Within PBE, LaAuGe (P63/mmc, No. 194) is found to have a ρ_calc of 9.31 g/cm³, a cohesion energy of 4.55 eV/atom and a DOS at the Fermi level of 0.30 per eV per atom.
ZnNi(CN)2 (C2/c, No. 15) was studied in r2SCAN, where its ρ_calc equals 3.20 g/cm³ and its cohesion energy equals 4.98 eV/atom.
ThV2Ge2 (I4/mmm, No. 139) was studied in r2SCAN, where its ρ_calc equals 8.45 g/cm³, its cohesion energy equals 5.19 eV/atom and its DOS at the Fermi level equals 0.487 per eV per atom.
Within r2SCAN, NaLiSb2O4 (P-1, No. 2) is found to have a ρ_calc of 4.22 g/cm³ and a cohesion energy of 4.04 eV/atom.
V12Cr (I4/m, No. 87) was studied in PBE, where its ρ_calc equals 6.38 g/cm³, its E_hull (compound itself excluded from the hull) equals 1 meV/atom, its cohesion energy equals 5.30 eV/atom and its DOS at the Fermi level equals 1.66 per eV per atom.
Mg8Zr2As3Se7 (R3m, No. 160) was studied in LDA, where its ρ_calc equals 4.90 g/cm³ and its DOS at the Fermi level equals 0.13 per eV per atom.
Within r2SCAN+D4, C3H3N3Cl4 (P1, No. 1) is found to have a ρ_calc of 1.89 g/cm³ and an E_hull (compound itself excluded from the hull) of 387 meV/atom.
Fe11Co3Pt2 (Pm-3m, No. 221) was studied in r2SCAN, where its ρ_calc equals 9.95 g/cm³, its E_hull (compound itself excluded from the hull) equals 38 meV/atom, its cohesion energy equals 4.96 eV/atom and its DOS at the Fermi level equals 0.27 per eV per atom.